DFT results

r2SCAN gives In2AlF6 (010) (C2/m, monoclinic) (7.2 Å thick) an average nearest-neighbor distance of 1.873 angstrom, a film thickness measured between the outermost atomic centers of 5.915 angstrom and a smallest interatomic separation of 1.785 angstrom. r2SCAN gives Ge substituting for P in Cd2Si2PAs3 (C2) (1 in 4) a cell length a of 12.35 angstrom, a lattice parameter b of 5.920 angstrom, a unit-cell parameter c of 5.843 angstrom, an average distance from the impurity site to the 4 nearest atoms of 2.504 angstrom and a relative variation of the volume per atom of 1.012 %. HSE06 gives Pd8AuSn2 (C2/m, monoclinic) a mean density of states in a window of roughly ±0.4 eV centred on EF of 0.295 states/eV per atom. r2SCAN predicts that an Au substitutional on K (AuK) in KLaO2 (P63/mmc, hexagonal) (1 in every 8 substituted) has a cell length a of 3.720 angstrom, a unit-cell parameter c of 12.63 angstrom, an average distance from the impurity site to the 6 nearest atoms of 2.848 angstrom and a relative variation of the volume per atom of 0.915 %.